Calculated properties

Formula; System; Theory; Remark; Result
amorphous form of InGaZnO₄; "Ga atom (bonded to 5 O; 3.97 Å from the defect) at an O vacancy (charge +2; the missing O was bonded to 2 In and 1 Ga; nearest metals Ga at 2.4 Å, In at 2.5 Å, In at 2.5 Å, Ga at 3.0 Å and Zn at 3.1 Å)"; r2SCAN meta-GGA; "such values missed their lab check; a learned potential made the glass"; "⁷¹Ga quadrupole coupling constant (C_Q) -11.4 MHz; asymmetry parameter η of the electric field gradient tensor 0.69"
amorphous form of Ga₂O₃; Ga atom (bonded to 5 O at 1.85 to 2.12 Å), defect-free quenched configuration #1; HSE06 on r2SCAN geometries; "such values missed their lab check; a learned potential made the glass"; ⁷¹Ga quadrupole coupling constant (C_Q) -22.5 MHz